When Fe3CoNi2 (C2/m) (+2% biaxial strain in the (001) plane) is calculated with GGA-PBE, the density of states within about 0.4 eV of the Fermi level is 0.958 states/eV per atom, the spin polarisation near the Fermi level is -45.43 %, the largest spin moment on one atom is 2.675 μB, the energy relative to the unstrained cell is 6.199 meV/atom and the mean in-plane stress, positive in tension is 4.025 GPa. We ran GGA-PBEsol on tetragonal Ba<sub>2</sub>LaCu<sub>3</sub>O<sub>6</sub> (P4/mmm, tetragonal) (same cell size and shape as Ba<sub>2</sub>LaAg<sub>3</sub>O<sub>6</sub>) (remark: doubtful) and found that its density of states within about 0.4 eV of the Fermi level is 0.327 states/eV per atom and its spin polarisation near the Fermi level is -31.11 %. We ran r²SCAN on orthorhombic NbVN<sub>2</sub> (Ama2, orthorhombic) and found that its density of states within about 0.4 eV of the Fermi level is 0.261 states/eV per atom. We ran GGA-PBE on W2Mo5CrN8 (Pm) (-3% uniaxial strain along [010], other dimensions held) and found that its density of states within about 0.4 eV of the Fermi level is 0.415 states/eV per atom. When W3ReS8 (P-6m2) (at 0.5 GPa) is calculated with PBE+D3(BJ), the density of states within about 0.4 eV of the Fermi level is 0.244 states/eV per atom and the spin polarisation near the Fermi level is 12.38 %. We ran GGA-PBE on orthorhombic Au<sub>4</sub>In<sub>7</sub>Bi (Amm2, orthorhombic) (+2.4% biaxial strain parallel to (100)) and found that its density of states within about 0.4 eV of the Fermi level is 0.371 states/eV per atom and its mean in-plane stress, positive in tension is 1.531 GPa. When Ta3C2Si (P63/mmc) is calculated with r²SCAN, the density of states within about 0.4 eV of the Fermi level is 0.436 states/eV per atom. When rhombohedral LaAu<sub>3</sub>Al<sub>7</sub> (R-3c, rhombohedral) is calculated with r²SCAN, the density of states within about 0.4 eV of the Fermi level is 0.182 states/eV per atom. When CrHf4NbN6 (P-3m1) (-1.2% uniaxial strain along [0001]) is calculated with GGA-PBEsol, the density of states within about 0.4 eV of the Fermi level is 0.314 states/eV per atom, the spin polarisation near the Fermi level is -11.57 %, the largest spin moment on one atom is 1.767 μB and the uniaxial stress, positive in tension is -4.006 GPa. When Sr3Ir2O7 (C2/m) is calculated with r²SCAN (remark: doubtful), the density of states within about 0.4 eV of the Fermi level is 0.513 states/eV per atom. We ran GGA-PBEsol on Ti8Al4CN3 (P2/m) (+3% biaxial strain in the (001) plane) (remark: doubtful: the average over energy may be far from the value at the Fermi level itself, and can even change the other way) and found that its density of states within about 0.4 eV of the Fermi level is 0.458 states/eV per atom. When orthorhombic In<sub>4</sub>Ga<sub>2</sub>As<sub>3</sub>Sb<sub>3</sub> (Amm2, orthorhombic) is calculated with PBE+D4, the density of states within about 0.4 eV of the Fermi level is 0.316 states/eV per atom. We ran PBE+D3(BJ) on monoclinic TaW<sub>3</sub>Se<sub>5</sub>Te<sub>3</sub> (Pm, monoclinic) (+0.75% uniaxial deformation along [100]) (remark: doubtful) and found that its density of states within about 0.4 eV of the Fermi level is 0.291 states/eV per atom. When trigonal Ta<sub>4</sub>HfNbC<sub>2</sub>N<sub>4</sub> (P3m1, trigonal) is calculated with BLYP, the density of states within about 0.4 eV of the Fermi level is 0.454 states/eV per atom. When hexagonal Hf<sub>5</sub>Si<sub>3</sub> (P6<sub>3</sub>/mcm, hexagonal) is calculated with LDA, the density of states within about 0.4 eV of the Fermi level is 0.461 states/eV per atom. When tetragonal ReWMo<sub>2</sub>O<sub>12</sub> (I4mm, tetragonal) is calculated with SCAN, the density of states within about 0.4 eV of the Fermi level is 0.139 states/eV per atom.